Computed values

According to r²SCAN, Mg<sub>9</sub>W<sub>12</sub>(OH)<sub>2</sub>S<sub>24</sub>IBr<sub>9</sub>Cl<sub>6</sub> (#143) has a computed E<sub>gap</sub> of 1.77 eV.

At the HSE level, Cs4Mg3H10 (I4/mmm) shows a computed E<sub>gap</sub> of 3.41 eV.

At the r²SCAN level, SrPt<sub>5</sub>P<sub>3</sub> (#63) shows a computed E<sub>gap</sub> of 0.00 eV.

According to HSE, MgCdO2 (Pna21) has a computed E<sub>gap</sub> of 2.90 eV.

At the HSE level, Ti3O3N2 (C2/m) shows a computed E<sub>gap</sub> of 2.80 eV.

At the HSE level, BiMgTaO<sub>6</sub> (#102) shows a computed E<sub>gap</sub> of 2.68 eV.

At the r²SCAN level, Ba<sub>8</sub>Ta<sub>16</sub>PoO<sub>24</sub>(PO<sub>3</sub>)(PO<sub>4</sub>)<sub>15</sub> (#146) shows a computed E<sub>gap</sub> of 1.93 eV.

According to r²SCAN, BaLa2NiO5 (I4/mcm) has a computed E<sub>gap</sub> of 1.68 eV.